Computed values

## CuNb intermetallic (space group Pm-3m, #221)
DFT (PBEsol) results
remark: without LO-TO splitting
highest-frequency Γ mode without LO–TO splitting: 163 cm-1

## CoRu8 (space group I4/mmm)
DFT (PBEsol) results
remark: without LO-TO splitting
highest-frequency Γ mode without LO–TO splitting: 252 cm-1

## lutetium chromium copper oxide LuCr4Cu3O12 (space group Im-3, #204)
DFT (PBEsol) results
remark: without LO-TO splitting
highest-frequency Γ mode without LO–TO splitting: 603 cm-1

## La10Ag8LiZn intermetallic (space group I4/mmm, #139)
SevenNet-0 (machine-learned potential) results
remark: without LO-TO splitting
highest-frequency Γ mode without LO–TO splitting: 213 cm-1

## PdIn5 intermetallic (space group P4/mmm, #123)
PET-OMat-S (machine-learned potential) results
remark: without LO-TO splitting
highest-frequency Γ mode without LO–TO splitting: 145 cm-1

## Zr3Ni4 intermetallic (space group I4/mmm, #139)
EAM (force field) results
remark: doubtful: it relaxed to a cell whose proportions differ from the given one's by over 8%; without LO-TO splitting
highest-frequency Γ mode without LO–TO splitting: 251 cm-1

## titanium tantalum germanide TiTa2Ge2 (space group P4/mbm, #127)
PET-OMAD-S (machine-learned potential) results
remark: without LO-TO splitting
highest-frequency Γ mode without LO–TO splitting: 320 cm-1

## molybdenum rhenium iridium germanide MoReIrGe (space group F-43m, #216)
PET-OMat-S (machine-learned potential) results
remark: without LO-TO splitting
highest-frequency Γ mode without LO–TO splitting: 191 cm-1

## Ga7P2As4Sb (space group R3m, #160)
PET-OMAD-S (machine-learned potential) results
remark: without LO-TO splitting
highest-frequency Γ mode without LO–TO splitting: 353 cm-1

## C8H6I4 (space group P-1, #2)
rVV10 results
remark: without LO-TO splitting
highest-frequency Γ mode without LO–TO splitting: 3094 cm-1

## Nb6C5P (space group P-31m, #162)
SevenNet-0 (machine-learned potential) results
remark: without LO-TO splitting
highest-frequency Γ mode without LO–TO splitting: 643 cm-1

## calcium indium oxide Ca3In2O6 (space group I4/mmm, #139)
MACE-MPA-0+D3(BJ) (machine-learned potential) results
remark: without LO-TO splitting
highest-frequency Γ mode without LO–TO splitting: 654 cm-1

## NiAgCu2 (space group P2/m)
DFT-LDA results
remark: without LO-TO splitting
highest-frequency Γ mode without LO–TO splitting: 294 cm-1

## LuIrAl intermetallic (space group P-62m, #189), -2.4% biaxial strain in the (0001) plane
r2SCAN meta-GGA results
remark: without LO-TO splitting
highest-frequency Γ mode without LO–TO splitting: 342 cm-1

## C8H6F3NO (space group P-1), at 1.5 GPa
PET-OMat-S+D3(BJ) (machine-learned potential) results
remark: without LO-TO splitting
highest-frequency Γ mode without LO–TO splitting: 3339 cm-1

## Cs2SeS2 (space group Cmc2_1, #36)
SevenNet-0 (machine-learned potential) results
remark: without LO-TO splitting
highest-frequency Γ mode without LO–TO splitting: 341 cm-1

## HfVMo2N2 (space group Amm2)
MACE-MPA-0 (machine-learned potential) results
remark: without LO-TO splitting
highest-frequency Γ mode without LO–TO splitting: 626 cm-1

## FeCoPtNi (space group P2/m)
EAM (force field) results
remark: without LO-TO splitting
highest-frequency Γ mode without LO–TO splitting: 290 cm-1

## Ti3Ru2Al intermetallic (space group P4/mmm, #123)
PET-OMat-S (machine-learned potential) results
remark: without LO-TO splitting
highest-frequency Γ mode without LO–TO splitting: 329 cm-1

## strontium silver sulfide SrAg2S2 (space group P-3m1, #164)
DFT (PBEsol) results
remark: without LO-TO splitting
highest-frequency Γ mode without LO–TO splitting: 260 cm-1

## niobium tantalum titanium oxide NbTaTi2O8 (space group C222, #21)
MACE-MPA-0 (machine-learned potential) results
remark: without LO-TO splitting
highest-frequency Γ mode without LO–TO splitting: 654 cm-1

## C10H4F3NO2S (space group P2_1/c, #14), at 6 GPa
r²SCAN+D3(BJ) results
remark: without LO-TO splitting
highest-frequency Γ mode without LO–TO splitting: 3349 cm-1

## Ti6AlSn intermetallic (space group Pmm2, #25)
PET-OMAD-S (machine-learned potential) results
remark: without LO-TO splitting
highest-frequency Γ mode without LO–TO splitting: 318 cm-1

## aluminum hafnium titanium nitride AlHfTi2N4 (space group P2/m, #10)
PET-OMat-S (machine-learned potential) results
remark: without LO-TO splitting
highest-frequency Γ mode without LO–TO splitting: 651 cm-1

## C4Br4S3 (space group P-1, #2)
HSE06+D3(BJ) results
remark: without LO-TO splitting
highest-frequency Γ mode without LO–TO splitting: 1464 cm-1

## C12H20CoN2O12 (space group C2/m, #12), at 2 GPa
rVV10 results
remark: without LO-TO splitting
highest-frequency Γ mode without LO–TO splitting: 3344 cm-1

## indium scandium oxide In3ScO6 (space group R-3, #148)
DFT (PBEsol) results
remark: without LO-TO splitting
highest-frequency Γ mode without LO–TO splitting: 655 cm-1

## Ti5Mo4Al intermetallic (space group P4/mmm, #123)
DFT (PBEsol) results
remark: without LO-TO splitting
highest-frequency Γ mode without LO–TO splitting: 318 cm-1

## rhenium iron silicide ReFe2Si3 (space group Cmmm, #65)
DFT (PBEsol) results
remark: without LO-TO splitting
highest-frequency Γ mode without LO–TO splitting: 455 cm-1

## sodium lithium lead chloride NaLiPb2Cl6 (space group R3, #146)
MACE-MPA-0 (machine-learned potential) results
remark: without LO-TO splitting
highest-frequency Γ mode without LO–TO splitting: 219 cm-1

## HfTa2W8 intermetallic (space group C2/m, #12)
DFT (PBEsol) results
remark: without LO-TO splitting
highest-frequency Γ mode without LO–TO splitting: 213 cm-1

## C12H16NiO2S8 (space group P-1, #2)
PET-MAD-S 1.6+D3(BJ) (machine-learned potential) results
remark: without LO-TO splitting
highest-frequency Γ mode without LO–TO splitting: 3115 cm-1